Computed values

Q: What does HISS give for a Si dangling bond back-bonded to three C atoms near the interface of SiO2 on the polar (0001) and (000-1) faces of 4H-SiC (0.8 Å into the 4H-SiC from interface 1, the Si face, (0001), of 4H-SiC against SiO2, total charge 0, reaction: Si-H → bare Si + H in a nearby bond) (remark: one path at one site in one model; the bonds that change differ from those named; an end point may not be fully relaxed; a lower spin state wasn't relaxed; the same calculation in HSE06 missed its lab check)?
A: The energy of the transition state relative to the neutral passivated site alone is 4.23 eV.

Task: estimate the DFT (r2SCAN) result for a near-interface N dangling bond with two Si back bonds for Si3N4 on polar-oriented GaN (3.3 Å into the amorphous Si3N4 from interface 2, the N face, (000-1), of GaN against Si3N4, total charge 0, reaction: N-H → bare N + H on a nearby anion) (remark: one path at one site in one model; not checked against measurements).
Answer: energy of the transition state relative to the neutral passivated site alone 2.01 eV and energy of the final state relative to the neutral passivated site alone 1.57 eV